DFT-r2SCAN predicts that LuScIn2N4 (R-3m) has a density ρ of 8.349 g cm⁻³, an average nearest-neighbour interatomic distance of 2.316 Å, an a of 3.315 Å, a c lattice constant of 31.69 Å and an average distance from the Lu site to its 6 nearest neighbors of 2.334 Å.
DFT-r2SCAN gives MgCdZnSeS2 (C2) a low-frequency dielectric constant of 8.3.
SG4 gives Sc3Pd2Cu (P4/mmm) a bulk modulus B0 of 113 GPa.
DFT (LDA) gives GeSi2 (Imma) (+1% [010] uniaxial strain, lateral dimensions fixed) an energy relative to the unstrained structure of 1.085 meV/atom and a longitudinal stress in uniaxial tension (+) or compression (−) of 1.731 GPa.